[r2SCAN+rVV10 on rescaled rev-vdW-DF2 geometries] In in place of one Mo atom 5.0 Å below the Si-terminated tetragonal MoSi2(112) surface (remark: the same calculation in rev-vdW-DF2 missed its lab check on pure metals): ΔE_sub (In from InH₃(g) − 3/2 H₂(g), Mo to Mo(s)) = 2.87 eV
[rev-vdW-DF2] single In_Mo defect on a site 2.3 Å under the stepped (321) surface of Mo (remark: this method missed its lab check on pure metals): ΔE_sub (In from InH₃(g) − 3/2 H₂(g), Mo to Mo(s)) = -0.82 eV, energy change on moving the impurity to this site from an equivalent site 4.0 Å below the surface = 0.24 eV